gas-phase dissociative ionization e⁻ + Mo(C2Me2)(CO)5 → Mo(C2Me2)(CO)4 + CO⁺ + 2 e⁻, C2Me2: 2-butyne; B2GP-PLYP-D3(BJ)//ωB97X-D3(BJ) (remark: not checked against measurements); thermochemical threshold energy at 0 K: 15.07 eV
gas-phase dissociative ionization e⁻ + CoCp(SMe2) → Co(SMe2) + Cp⁺ + 2 e⁻; B2GP-PLYP-D3(BJ)//ωB97X-D3(BJ) (remark: not checked against measurements; a ground state's spin is unsure); thermochemical threshold energy at 0 K: 12.42 eV
gas-phase dissociative electron attachment e⁻ + Hf(NMe2)3(OSiH3) → Hf(NMe2)3⁻ + SiH3O; r²SCAN-D4//ωB97X-D3(BJ) (remark: not checked against measurements); thermochemical threshold energy at 0 K: 5.88 eV
gas-phase dissociative electron attachment e⁻ + BMe2(Me-amd) → BMe2 + Me-amd⁻, Me-amd: N,N'-dimethylacetamidinato; r²SCAN-D4//ωB97X-D3(BJ) (remark: not checked against measurements); thermochemical threshold energy at 0 K: 3.19 eV
gas-phase dissociative electron attachment e⁻ + NbCl5(PMe3) → NbCl5⁻ + PMe3; ωB97M-V//ωB97X-D3(BJ) (remark: not checked against measurements; far from the other functionals); thermochemical threshold energy at 0 K: -2.10 eV
gas-phase dissociative ionization e⁻ + BPhCl2 → BPhCl + Cl⁺ + 2 e⁻; CCSD(T)//ωB97X-D3(BJ) (remark: not checked against measurements); thermochemical threshold energy at 0 K: 18.11 eV
the gas-phase ion-pair formation e⁻ + Ir(iPr-amd)(C2H4) → Ir(C2H4)⁻ + iPr-amd⁺ (rearranged) + e⁻, iPr-amd: N,N'-diisopropylacetamidinato; B2GP-PLYP-D3(BJ)//ωB97X-D3(BJ) (remark: not checked against measurements; a ground state's spin is unsure); thermochemical threshold energy at 0 K: 8.91 eV
gas-phase dipolar dissociation e⁻ + Co(CO)(NO)(N₂) → Co(NO)(N₂)⁻ + CO⁺ + e⁻; CCSD(T)//ωB97X-D3(BJ) (remark: not checked against measurements; some of this molecule's thresholds have a large triples correction); thermochemical threshold energy at 0 K: 14.34 eV
gas-phase dissociative ionization e⁻ + Ru(vtms)(CO)4 → Ru(CO)4 + SiMe3(vinyl)⁺ + 2 e⁻, vtms: vinyltrimethylsilane; ωB97M-V//ωB97X-D3(BJ) (remark: not checked against measurements); thermochemical threshold energy at 0 K: 10.39 eV
gas-phase dissociative ionization e⁻ + Cr(CO)4(CNMe) → Cr(CO)3(CNMe)⁺ + CO + 2 e⁻, CNMe: methyl isocyanide; B2GP-PLYP-D3(BJ)//ωB97X-D3(BJ) (remark: this method's mean absolute error is over its lab check's limit; a ground state's spin is unsure); thermochemical threshold energy at 0 K: 8.99 eV
gas-phase dissociative ionization e⁻ + Ni(allyl)(hfac) → Ni(hfac)⁺ + allyl + 2 e⁻, hfac: hexafluoroacetylacetonato; B2GP-PLYP-D3(BJ)//ωB97X-D3(BJ) (remark: not checked against measurements); thermochemical threshold energy at 0 K: 11.24 eV
gas-phase dissociative ionization e⁻ + La(NEtMe)2(OH) → La(NEtMe)2 + OH⁺ + 2 e⁻; ωB97M-V//ωB97X-D3(BJ) (remark: not checked against measurements); thermochemical threshold energy at 0 K: 18.32 eV